formula & symmetry & case & theory & remark & result \\
\hline
α-quartz SiO2 & - & (S_{O}–S_{O}) defect complex, ground-state structure at each charge state q & r2SCAN & depends on the cell's size; not checked against measurements & lowest principal value of the elastic dipole tensor for q = +2, E_F = E_VBM (positive = expansive) -3.5 eV; middle principal elastic dipole moment at charge +2, Fermi level at VBM (sign convention: positive expands the crystal) 2.5 eV; largest elastic dipole eigenvalue at charge +2, Fermi energy at the valence-band maximum (positive if the lattice expands) 12.0 eV \\
4H-SiC & P63mc & Si on C's site next to Ti on Si's site, in its lowest form at each charge & HSE06 & not checked against measurements & P_min (q = 0), lowest principal value of the elastic dipole tensor P_ij (P > 0 for expansion) 14.8 eV; intermediate principal elastic dipole component, charge 0 (sign convention: positive = expansive) 33.0 eV; P_1 in the 0 charge state (elastic dipole principal values ordered P_1 ≥ P_2 ≥ P_3, positive for dilatation of the crystal) 33.0 eV \\
corundum (Al2O3) & - & (Cu_{i}–Zn_{Al}) defect complex, ground-state structure at each charge state q & r2SCAN & not checked against measurements & P_min (q = 0), lowest principal value of the elastic dipole tensor P_ij (P > 0 for expansion) 25.5 eV; intermediate principal elastic dipole component, charge 0 (sign convention: positive = expansive) 25.5 eV; P_1 in the 0 charge state (elastic dipole principal values ordered P_1 ≥ P_2 ≥ P_3, positive for dilatation of the crystal) 26.5 eV \\
monoclinic HfO2 & #14 & (Ti_{Hf}–Si_{Hf}) defect complex, ground-state structure at each charge state q & HSE06 & the spin is unsure; not checked against measurements & lowest principal value of the elastic dipole tensor for q = -2, E_F = E_VBM (positive = expansive) -4.4 eV; middle principal elastic dipole moment at charge -2, Fermi level at VBM (sign convention: positive expands the crystal) 0.5 eV; largest elastic dipole eigenvalue at charge -2, Fermi energy at the valence-band maximum (positive if the lattice expands) 9.6 eV \\
AlN & - & (Ti_{Al}–Mg_{Al}) defect complex, ground-state structure at each charge state q & DD-r²SCAN & not checked against measurements & P_min (q = 0), lowest principal value of the elastic dipole tensor P_ij (P > 0 for expansion) 6.4 eV; intermediate principal elastic dipole component, charge 0 (sign convention: positive = expansive) 11.9 eV; P_1 in the 0 charge state (elastic dipole principal values ordered P_1 ≥ P_2 ≥ P_3, positive for dilatation of the crystal) 11.9 eV \\
monoclinic ZrO2 & - & (Ti_{Zr}–Si_{Zr}) defect complex, ground-state structure at each charge state q & HSE06 & the supercell may bias an open shell's anisotropy; not checked against measurements & lowest principal value of the elastic dipole tensor for q = -1, E_F = E_VBM (positive = expansive) -9.5 eV; middle principal elastic dipole moment at charge -1, Fermi level at VBM (sign convention: positive expands the crystal) -1.4 eV; largest elastic dipole eigenvalue at charge -1, Fermi energy at the valence-band maximum (positive if the lattice expands) 3.9 eV \\
Si & - & (Fe_{i}–Au_{Si}) defect complex, ground-state structure at each charge state q & DD-r²SCAN & the spin is unsure & P_min (q = 0), lowest principal value of the elastic dipole tensor P_ij (P > 0 for expansion) -2.6 eV; intermediate principal elastic dipole component, charge 0 (sign convention: positive = expansive) 6.9 eV; P_1 in the 0 charge state (elastic dipole principal values ordered P_1 ≥ P_2 ≥ P_3, positive for dilatation of the crystal) 9.1 eV \\
α-CaF2 & - & (Vac_{F}–Y_{Ca}) defect complex, ground-state structure at each charge state q & DD-r²SCAN & the supercell may bias an open shell's anisotropy; not checked against measurements & lowest principal value of the elastic dipole tensor for q = +1, E_F = E_VBM (positive = expansive) 0.2 eV; middle principal elastic dipole moment at charge +1, Fermi level at VBM (sign convention: positive expands the crystal) 0.5 eV; largest elastic dipole eigenvalue at charge +1, Fermi energy at the valence-band maximum (positive if the lattice expands) 0.5 eV \\